First-principles data

Within r2SCAN, the (10$\bar{1}$2) surface plane of hexagonal BaTcO$_{3}$ (#194) is found to have a surface formation energy of 1.30 J m-2.
The (110) surface of LiHg2GaS4 (I-4) was studied in r²SCAN+rVV10, where its surface formation energy equals 0.58 J m-2.
The (130) surface plane of tetragonal V$_{5}$Fe$_{10}$Ga$_{4}$Ge (#87) was studied in r2SCAN, where its surface formation energy equals 2.27 J m-2.
The (001) surface plane of orthorhombic Fe$_{24}$AsSe$_{3}$S$_{20}$ (#35) was studied in r2SCAN, where its surface formation energy equals 0.04 J m-2.
The (101) surface plane of tetragonal MgNiPd$_{2}$ (#123) was studied in r2SCAN, where its surface formation energy equals 1.62 J m-2.
Within r2SCAN, the (103) surface plane of tetragonal Ni$_{2}$Pd$_{3}$ (#129) is found to have a surface formation energy of 1.73 J m-2.
The (111) surface plane of cubic TiVZn$_{6}$ (#225) was studied in r2SCAN, where its surface formation energy equals 1.48 J m-2.
The (211) surface plane of tiemannite (mercuric selenide) was studied in r²SCAN+rVV10, where its surface formation energy equals 0.31 J m-2.
Within r2SCAN, the (010) surface plane of orthorhombic Zr$_{6}$Ta$_{2}$WTc$_{7}$C$_{8}$ (#25) is found to have a surface formation energy of 1.97 J m-2.
The (001) surface plane of orthorhombic Ti$_{4}$CuO$_{2}$ (#63) was studied in r2SCAN, where its surface formation energy equals 1.84 J m-2.
Within PBEsol, the (11-23) surface of Nb2V3Ge (R-3m) is found to have a surface formation energy of 2.51 J m-2.
Within r2SCAN, the (021) surface plane of orthorhombic HfTa$_{2}$CoB$_{3}$ (#63) is found to have a surface formation energy of 3.23 J m-2.
Within r2SCAN, the (10-11) surface of InTaF6 (R-3) is found to have a surface formation energy of 0.10 J m-2.
Within r²SCAN+rVV10, the (011) surface plane of orthorhombic Sr$_{2}$MgP$_{2}$ (#36) (remark: may be polar) is found to have a surface formation energy of 0.92 J m-2.
The (001) surface plane of triclinic Er$_{6}$CoBr$_{10}$ (#2) was studied in r²SCAN+rVV10, where its surface formation energy equals 0.21 J m-2.
Within PBEsol, the (10$\bar{1}$4) surface plane of rhombohedral Zr$_{2}$Nb$_{4}$Mn$_{7}$ (#166) (spin polarization neglected) is found to have a surface formation energy of 3.04 J m-2.
Within r²SCAN+rVV10, the (201) surface plane of monoclinic BeAs$_{2}$O$_{6}$ (#5) is found to have a surface formation energy of 0.86 J m-2.
Within r2SCAN, the (201) surface plane of orthorhombic boron carbide (B$_{4}$C) (#36) (remark: may be polar) is found to have a surface formation energy of 3.47 J m-2.
Within r2SCAN, the (100) surface plane of tetragonal Mn$_{4}$Ir$_{3}$Al$_{4}$ (#123) is found to have a surface formation energy of 1.82 J m-2.
The (211) surface plane of cubic TiW$_{7}$ (#229) was studied in r2SCAN, where its surface formation energy equals 3.65 J m-2.
Within r2SCAN, the (110) surface plane of monoclinic trisodium borate (Na$_{3}$BO$_{3}$) (#14) (remark: perhaps lowered by a distortion) is found to have a surface formation energy of 0.60 J m-2.
The (10$\bar{1}$1) surface plane of trigonal MnFeRuO$_{6}$ (#149) was studied in r²SCAN+U, where its surface formation energy equals 1.08 J m-2.
The (10-12) surface of LaHg2 (P6/mmm) was studied in r2SCAN, where its surface formation energy equals 0.79 J m-2.
Within r2SCAN, the (021) surface of Cs2NiAs2 (Pmma) (no spin) (remark: perhaps lowered by a distortion) is found to have a surface formation energy of 0.23 J m-2.
Within r²SCAN+rVV10, the (118) surface plane of tetragonal MoCr$_{2}$Mn$_{2}$ (#139) is found to have a surface formation energy of 2.70 J m-2.
Within r2SCAN, the (10$\bar{1}$0) surface plane of hexagonal ScTiFe$_{3}$Si (#186) is found to have a surface formation energy of 2.30 J m-2.
Within r²SCAN+U+rVV10, the (001) surface plane of tetragonal CdMnGeO$_{4}$ (#91) (alternative slab cut) (remark: may be polar) is found to have a surface formation energy of 1.31 J m-2.
Within r2SCAN, the (01$\bar{1}$3) surface plane of trigonal ScMo$_{2}$Re$_{2}$C$_{4}$ (#164) is found to have a surface formation energy of 2.69 J m-2.
Within r2SCAN, the (112) surface plane of tetragonal K$_{2}$BaCu$_{4}$F$_{16}$ (#89) is found to have a surface formation energy of 0.22 J m-2.
The (41-1) surface of Th10Hf5TiO32 (P2) was studied in r2SCAN, where its surface formation energy equals 1.02 J m-2.
Within r²SCAN+U, the (001) surface plane of monoclinic Mg$_{3}$V$_{7}$Si$_{5}$O$_{20}$ (#12) (remark: may be polar) is found to have a surface formation energy of 1.88 J m-2.
The (102) surface of TiMnCo4Ge2 (I41/amd) was studied in r2SCAN, where its surface formation energy equals 2.12 J m-2.